Calculated properties

crystal  case  theory  remark  result
amorphous HfO₂ with 6.7 OH per 100 Å² of surface  reaction SiH3Cl → SiH3* + Cl*, cell footprint 1.19 nm², gas pressure set to 10 Pa  transition-state theory on ωB97M-V//r2SCAN+rVV10  r2SCAN+rVV10 missed its lab check on sticking probabilities; a lower path may exist; an adduct forms first, over the path's highest saddle; one patch of a glass that a learned potential made; other bonds change too; the product can fall back, so it assumes a further step that takes 1 s  log10 of the net rate per site in s⁻¹, ignoring competing reactions (150 °C) 4.0; log10 of the net rate per site in s⁻¹, ignoring competing reactions (250 °C) 1.3; log10 of the net rate per site in s⁻¹, ignoring competing reactions (350 °C) -1.0; log10 of the net rate per site in s⁻¹, ignoring competing reactions (450 °C) -2.5
hydroxylated rutile SnO₂(110), with 4.7 terminal OH and 4.7 bridging OH per nm²  reaction O-H* + Hf(NMe2)4 → O-Hf(NMe2)3* + HNMe2 (Hf(NMe2)4 = tetrakis(dimethylamido)hafnium) at a full inhibitor layer of (dimethylamino)trimethylsilane (bound by SiMe3(NMe2) + H* → SiC3H9* + C2H7N; 2.3 per nm²), 1.29 nm² supercell  optB88-vdW//r2SCAN+rVV10  not checked against measurements; from a constrained structure, not a true saddle; may be too low, as electrons probably enter the slab's coarsely sampled conduction band; sensitive to the slab's thickness  transition-state energy (relative to the separated reactants) 1.53 eV; activation barrier (from the adsorbed state) 2.37 eV
clean Cu(111)  reaction [C6H6N]* + AlEt3 → Et* + [C6H6N]AlEt2 (AlEt3 = triethylaluminium) at a full inhibitor layer of aniline (bound by aniline → C6H6N* + ½ H2; 5.4 per nm²), less one molecule per cell,, cell footprint 1.48 nm², gas pressure set to 10 Pa  transition-state theory on optB88-vdW//r2SCAN+rVV10  not checked against measurements; a lower path may exist; from a constrained structure, not a true saddle; with estimated vibrations  log10 of the rate constant of the reaction from the adsorbed state in s⁻¹ (250 °C) -13.3
clean Ru(0001)  reaction C8H17S* + H2 → OctSH + H* at a full inhibitor layer of 1-octanethiol (bound by OctSH → C8H17S* + ½ H2; 5.7 per nm²), 1.57 nm² supercell  rev-vdW-DF2//r2SCAN+rVV10  r2SCAN+rVV10 missed its lab check on layers' densities and losses; a lower path may exist  transition-state energy (relative to the separated reactants) 0.85 eV; largest barrier from a minimum on the path itself 1.34 eV
amorphous SiO₂ with 4.1 OH per 100 Å² of surface  reaction O-[C3H9Si]* + ZrCp(NMe2)3 → O-Zr(C5H5)(NMe2)2* + [C3H9Si]NMe2 (ZrCp(NMe2)3 = (cyclopentadienyl)tris(dimethylamido)zirconium) at a full inhibitor layer of (dimethylamino)trimethylsilane (bound by SiMe3(NMe2) + H* → SiC3H9* + C2H7N; 2.8 per nm²), less one molecule per cell,, cell footprint 1.45 nm², gas pressure set to 10 Pa  transition-state theory on HSE06-D3(BJ)//r2SCAN+rVV10  not checked against measurements; a higher saddle may lie on the way; from a constrained structure, not a true saddle; one patch of a glass that a learned potential made; the slab has a lower form; with estimated vibrations  log10 of the rate constant of the reaction from the adsorbed state in s⁻¹ (250 °C) -17.1
pristine TiC(100)  reaction Hf(NMe2)4 → C8H23HfN4* + H* (by C-H scission; Hf(NMe2)4 = tetrakis(dimethylamido)hafnium) at a full inhibitor layer of butanethiol (bound by BuSH → C4H9S* + H*; 2.5 per nm²), 1.21 nm² supercell  optB88-vdW//r2SCAN+rVV10  not checked against measurements; an unconfirmed saddle  transition-state energy (relative to the separated reactants) -0.06 eV; activation barrier (from the adsorbed state) 1.14 eV; shift of the transition-state energy by the inhibitor (inhibited less uninhibited surface, each at its best site) 1.31 eV
bare W(110)  reaction SiH2(NEt2)2 → SiH(NEt2)2* + H* (SiH2(NEt2)2 = bis(diethylamino)silane) at a full inhibitor layer of aniline (bound by aniline → C6H6N* + ½ H2; 2.7 per nm²), 1.48 nm² cell  optB88-vdW//r2SCAN+rVV10  not checked against measurements; the top may be a constrained point on the way into the layer  transition-state energy (relative to the separated reactants) -0.39 eV; shift of the transition-state energy by the inhibitor (inhibited less uninhibited surface, each at its best site) 2.90 eV
Si(100)-(2×1) with one Si–OH and one Si–H per dimer and all Si–OH sites along the same edge of the row  (cyclopentadienyl)tris(dimethylamido)hafnium adsorbed, cell footprint 1.18 nm², gas pressure set to 10 Pa  transition-state theory on rev-vdW-DF2//r2SCAN+rVV10  not checked against measurements  log10 of the equilibrium fractional coverage by the intact molecule, ignoring reactions (250 °C) -9.0
amorphous Al₂O₃ with 7.2 OH per 100 Å² of surface  isopropoxodimethylaluminium adsorbed on a full inhibitor layer of (dimethylamino)trimethylsilane (bound by SiMe3(NMe2) + H* → SiC3H9* + C2H7N; 2.7 per nm²), cell footprint 1.11 nm², gas pressure set to 10 Pa  transition-state theory on HSE06-D3(BJ)//r2SCAN+rVV10  not checked against measurements; one patch of a glass that a learned potential made; the slab has a lower form; with estimated vibrations  log10 of the equilibrium fractional coverage by the intact molecule, ignoring reactions (250 °C) -5.2
bare TiN(100)  reaction [C6H6N]* + SiH3(NSi2H6) → NSi2H6* + [C6H6N]SiH3* at a full inhibitor layer of aniline (bound by aniline → C6H6N* + ½ H2; 4.5 per nm²), less one molecule per cell,, 1.78 nm² cell, gas at 10 Pa  transition-state theory on rev-vdW-DF2//r2SCAN+rVV10  not checked against measurements; an unconfirmed saddle; with estimated vibrations  log10 of the rate constant of the reaction from the adsorbed state in s⁻¹ (250 °C) -3.8
clean Mo(110)  reaction [C4H9S]* + AlCl3 → Cl* + [C4H9S]AlCl2 at a full inhibitor layer of butanethiol (bound by BuSH → C4H9S* + ½ H2; 5.9 per nm²), cell footprint 1.54 nm², gas pressure set to 10 Pa  transition-state theory on rev-vdW-DF2//r2SCAN+rVV10  not checked against measurements; from a constrained structure, not a true saddle; the products lie above the transition state; the top may be a constrained point on the way into the layer; with estimated vibrations  log10 of the net rate per site in s⁻¹, ignoring competing reactions (150 °C) -23.4; log10 of the net rate per site in s⁻¹, ignoring competing reactions (250 °C) -18.8; log10 of the net rate per site in s⁻¹, ignoring competing reactions (350 °C) -15.7
wurtzite-structure (B4) CoO(0001) with 5.7 bridging OH per nm², standing in for the native oxide of cobalt  reaction O-H* + Hf(NMe2)4 → O-Hf(NMe2)3* + HNMe2 (Hf(NMe2)4 = tetrakis(dimethylamido)hafnium) at a full inhibitor layer of ethanol (bound by EtOH + OH* → C2H5O* + H2O; 5.7 per nm²), less one molecule per cell,, 1.40 nm² supercell  rev-vdW-DF2//r2SCAN+rVV10  not checked against measurements; this method nearly closes the oxide's gap  transition-state energy (relative to the separated reactants) 1.17 eV; activation barrier (from the adsorbed state) 1.73 eV; reaction energy (from the separated reactants to the adsorbed products) 0.23 eV; reaction energy (from the separated reactants to the separated products) 0.16 eV